First-principles data

crystal	case	method	remark	result
Mo on Si's site near the interface of amorphous SiO2 on monolayer MoS2	4.2 Å into the amorphous SiO2 from interface 2, at a site bonded to 4 O	HSE06+D3(BJ)	one site in one model	net spin moment (charge state +1) 1 μB; length of the Mo atom's shortest bond, to O (charge state +1) 1.797 Å; intrinsic atomic orbital (IAO) charge of the Mo atom (charge state +1) 1.85 e; largest Hirshfeld spin of one atom, on Mo (charge state +1) 0.76 μB
silicon vacancy (V_Si) near the interface of SiO$_2$ with (110)-oriented Si$_{0.75}$Ge$_{0.25}$ coherently strained to silicon	distance into Si$_{0.75}$Ge$_{0.25}$ from interface 2: 0.8 Å, first coordination shell of 1 O and 3 Si	HSE06	one site in one model; its rebonding leaves an atom further out short of a bond	net spin moment (charge state +1) 1 μB; shortest distance across the vacancy, O-Si (charge state +1) 1.65 Å; largest Hirshfeld spin of one atom, on Si (charge state +1) 0.51 μB
O interstitial near the amorphous Al$_2$O$_3$/amorphous In$_3$GaZn$_2$O$_8$ interface	0.3 Å from interface 1 on the a-Al$_2$O$_3$ side, q = 0: 3 Al neighbours, q = -2: 3 Al + 1 In neighbours	HSE06	one site in one model; the defect moves or rebonds away from this site	net spin moment (charge state 0) 0.00 μB; length of the O atom's shortest bond, to Al (charge state 0) 1.782 Å; intrinsic atomic orbital (IAO) charge of the O atom (charge state 0) -0.90 e
one H2O molecule on free-standing graphene with a 16-atom hole (four rings, fused as in pyrene) whose 10 rim atoms each carry one F	noncovalently adsorbed	r2SCAN+rVV10	the spin state depends on the k-mesh	net spin moment 0.16 μB